HSE03 predicts that ZnSnPbCl₆ (space group P312) has a theoretical Eg^dir of 2.285 eV. PET-MAD-S 1.6 (machine-learned potential) predicts that Ga₂CS (space group P3m1) ((101̄0) biaxial strain, ε = +2.4%) (remark: without LO-TO splitting) has a highest phonon wavenumber at q = 0 (without LO–TO splitting) of 624 cm^-1. PBEsol predicts that Fe4CoNi3 (space group I4/mmm) (+1.5% uniaxial strain along [001]) has a density of states within about 0.2 eV of the Fermi energy of 0.892 states/eV per atom, a spin polarisation of the electronic states near the Fermi level of -30.89 %, a highest spin magnetic moment among all atomic sites of 2.455 Bohr magnetons, a strain energy Es of 1.130 meV/atom and a uniaxial stress (tension positive) of 2.292 GPa. PBE gives a sheet of Mo2SeTe3 (+1% uniaxial strain along a shortest lattice vector, other dimensions held) an average nearest-neighbour interatomic distance of 2.640 Å, a thickness excluding van der Waals radii of 3.675 Å, a min. Te–1NN distance of 2.721 Å and a first-shell Te bond distance (max.) of 2.735 Å. PBEsol+D3 gives InAlO3 (space group R3) a theoretical band-gap energy of 2.18 eV. PBEsol predicts that Ba₂ZrTiO₆ (space group P4/mmm) (uniaxial [001] strain of +0.5%) (remark: doubtful) has a harmonic average of the effective mass of holes over crystal directions of 1.160 m₀. optB88-vdW predicts that W2Se3S (space group Cm) (remark: doubtful) has a CBM effective mass of 0.57 m₀. PET-OMat-S (machine-learned potential) predicts that RuPb2TaO6 (space group Fm-3m) has an atomic volume of 13.1 Å³/atom. PBE gives CrCoO₃ (space group R3c) (remark: not the ground state; doubtful) a CBM effective mass of 4.16 m₀. PBEsol predicts that Ti₂Mo₂CN₃ (space group Imm2) (sheared by +4.5% between the [001] and [100] axes) has a theoretical band-gap energy of 0.00 eV. LDA gives CaCu5-type lanthanum pentanickel (space group P6/mmm) (pressure: 4 GPa) (remark: doubtful) a net magnetization of 0.00 Bohr magnetons per atom. SevenNet-0 (machine-learned potential) predicts that a 2D slab of thallium(I) iodide (both in-plane lattice constants changed by +0.5%) has a strain energy Es of 0.216 meV/atom and a mean in-plane 2D stress (positive = tensile) of 0.106 N/m. PET-MAD-S 1.6 (machine-learned potential) predicts that RbGaCuP2 (space group P-4m2) has an elastic constant C11 of 66.64 GPa, an elastic constant C12 of 14.77 GPa, an elastic constant C13 of 26.70 GPa, an elastic constant C33 of 82.16 GPa and an elastic constant C44 of -31.32 GPa. LDA predicts that Mg5S3Se2 (space group R3m) has a harmonic average of the effective mass of holes over crystal directions of 0.675 m₀. PBE predicts that BaPbAl4Te8 (space group P422) has an atomic volume of 34.7 Å³/atom. r2SCAN predicts that Mg₃B₂CrO₈ (space group Pc) has a highest spin magnetic moment among all atomic sites of 2.150 Bohr magnetons.